Computed values

crystal & system & method & remark & result \\
\hline
amorphous GaZnO_x (Ga/Zn = 2/1) & O atom (bonded to 3 Ga; 3.86 Å from the defect) at interstitial H (charge +1; as a hydroxyl; nearest metals Ga at 2.4 Å, Zn at 2.5 Å, Zn at 2.5 Å, Ga at 2.7 Å and Ga at 2.8 Å) & HSE06 on r2SCAN geometries & such values missed their lab check; a learned potential made the glass & quadrupole coupling C_Q of ¹⁷O 5.58 MHz \\
non-crystalline SiO$_2$ with 4.1 surface OH groups per square nanometer & reaction O-[C3H9Si]* + Si2Cl6 → O-Si(SiCl3)Cl2* + [C3H9Si]Cl at a full inhibitor layer of (dimethylamino)trimethylsilane (bound by SiMe3(NMe2) + H* → SiC3H9* + C2H7N; 2.8 per nm²), 1.45 nm² cell & ωB97M-V//r2SCAN+rVV10 & not checked against measurements; an unconfirmed saddle; one patch of a glass that a learned potential made; the slab has a lower form & transition-state energy (relative to the separated reactants) 1.36 eV; activation barrier (from the adsorbed state) 1.96 eV \\
reaction of H$_3$PO$_4$ with B(OH)$_2$–OB(OH)$_2$ (model compound for B$_2$O$_3$) that cleaves the B–O linkage in aqueous solution & 3 further explicit waters, etchant at 1 mol/L, associative path & r2SCAN-D4/SMD//B3LYP-D4 & this method missed its lab check & Gibbs energy of the reactant complex relative to the separated reactants (25 °C) 18.0 kJ/mol; Gibbs energy of the first transition state relative to the separated reactants (B-O forms, 25 °C) 36.5 kJ/mol; Gibbs energy of the first intermediate relative to the separated reactants (adduct, 25 °C) 29.3 kJ/mol; Gibbs energy of the second intermediate relative to the separated reactants (adduct, 25 °C) 37.1 kJ/mol; Gibbs energy of the third transition state relative to the separated reactants (B-O breaks, 25 °C) 39.4 kJ/mol; Gibbs energy of the product complex relative to the separated reactants (25 °C) 9.3 kJ/mol \\
parallel bilayer of boron phosphide on MoS2 midway between AbA Bc and AbA Ca stacking & sites lettered from the bottom, anions in capitals, strained to a common lattice & HSE06-D3(BJ) on r2SCAN+rVV10 geometries & not checked against measurements & electrostatic potential step (vacuum above minus below) 152.5 mV \\
Pca2₁ ZrO$_2$ with 3.12% Ca on cation sites, compensated by vacancies on 1.56% of O sites & (111) film at -2% biaxial strain, one quasi-random Zr31CaO63 cell & DFT (LDA) & not checked against measurements & lattice constant a 5.171 Å; lattice constant b 4.990 Å; lattice constant c 5.021 Å \\
HCHO(a) → CH$_2$(a) + O(a) on the (110) face of CsCl-prototype RuSi terminated by both Ru and Si & - & harmonic transition-state theory on r2SCAN+rVV10//rev-vdW-DF2 & the same calculation in rev-vdW-DF2 missed its lab check on barriers & log10 of the forward rate constant in s⁻¹ (200 °C) 4.8; log10 of the forward rate constant in s⁻¹ (300 °C) 6.2; log10 of the forward rate constant in s⁻¹ (400 °C) 7.3; log10 of the backward rate constant in s⁻¹ (300 °C, per site at unit coverages) 0.7; log10 of the reaction probability per collision from the gas (300 °C) -2.5 \\
SnO$_2$(110) (rutile, initially clean) + 1.6 HCl(ads) per nm² & reaction HCl(g) → HCl(surface, split or whole), 1.29 nm² cell & HSE06//r2SCAN+rVV10 & not checked against measurements; sensitive to the slab's thickness & mean reaction energy (from zero up to this coverage) -2.21 eV; mean reaction energy (from 0.8 per nm² up to this coverage) -2.25 eV \\
NF$_3$(ads) on surface-fluorinated monoclinic-phase ZrO$_2$($\bar{1}$11) with 18.0 F per 100 Å² & coverage 0.75 per nm², intact & r2SCAN+rVV10 & the surface is metastable, as it has a lower form & shortest bond from adsorbate N to surface Zr 3.11 Å; largest change in F-N bond length on adsorption -0.014 Å \\
gaseous Zn(EtCp) & name: (ethylcyclopentadienyl)zinc & ωB97X-D3(BJ) & - & shortest Zn-C distance (center to ligand) 2.296 Å; longest Zn-C distance (center to ligand) 2.308 Å \\
the gas-phase silylation Ti(N(CH3)2)3Cp + Si2H6 → Ti(N(CH3)2)2(SiH3)Cp + SiH3N(CH3)2 & - & transition-state theory with Eckart tunneling on r2SCAN-D4//ωB97X-D3(BJ) & not checked against measurements & log10 of the rate constant in cm³ molecule⁻¹ s⁻¹ (100 °C, high-pressure limit) -36.2; log10 of the rate constant in cm³ molecule⁻¹ s⁻¹ (200 °C, high-pressure limit) -32.3; log10 of the rate constant in cm³ molecule⁻¹ s⁻¹ (300 °C, high-pressure limit) -29.8; log10 of the rate constant in cm³ molecule⁻¹ s⁻¹ (400 °C, high-pressure limit) -27.9 \\
the gas-phase dissociative electron attachment e⁻ + NbF2Cl → NbFCl + F⁻ & - & ωB97M-V//ωB97X-D3(BJ) & not checked against measurements & thermochemical threshold energy at 0 K 2.58 eV \\
amorphous In-Zn oxide (In:Zn = 1:2) & Zn atom (bonded to 4 O; 3.48 Å from the defect) at interstitial H (charge -1; as a hydroxyl; nearest metals Zn at 2.3 Å, Zn at 2.6 Å, Zn at 2.6 Å, Zn at 2.6 Å and Zn at 2.7 Å) & DFT-r2SCAN & such values missed their lab check; a learned potential made the glass; it may ionize in a larger cell; metals trap two of the electrons, and in HSE06 such forms are almost never as stable as charge +1 & quadrupole coupling C_Q of ⁶⁷Zn -7.5 MHz; field-gradient asymmetry η 0.88 \\
aqueous [Fe(C2O4)(H2O)4] & octahedral, quintet, ligand bound by 2 carboxyl O; ligand, in any protonation state: oxalate & ωB97M-V/SMD//B3LYP-D4 with no outer waters & - & intrinsic atomic orbital charge on Fe 1.42 e; intrinsic atomic orbital charge on the oxalate ligand -1.76 e; mean intrinsic atomic orbital charge per water ligand 0.08 e; intrinsic atomic orbital charge on the most positive H 0.434 e; spin population on Fe 3.78 \\
P42/nmc tetragonal Hf$_{0.5}$Zr$_{0.5}$O$_2$, Sr on 3.12% of cation sites, compensating O vacancies on 1.56% of O sites & clamped to the polar phase's (001) plane at -3% biaxial strain, in its own lowest orientation, one quasi-random Zr16Hf15SrO63 cell & HSE06 on r2SCAN+rVV10 geometries & not checked against measurements & calculated band gap (counting any defect levels) 5.6 eV \\
gas-phase reaction ZrBr4 → ZrBr3 + Br & - & a collision-limit estimate on PBE0-D3(BJ) with Lindemann falloff & not checked against measurements & log10 of an upper bound on the rate constant in s⁻¹ (300 °C, in 100 Pa of N2) -20.0 \\
fragmentation Ta(CH$_3$OH)(CH$_3$O)$_2$(NH)(a) → Ta(CH$_3$O)$_2$(NH)(a) + CH$_3$OH(a) on (10$\bar{1}$1)-oriented ε-TaN with nitrogen termination & - & r2SCAN+rVV10//rev-vdW-DF2 & this method puts whole depositions too far uphill & reaction energy (each species adsorbed separately) -0.72 eV \\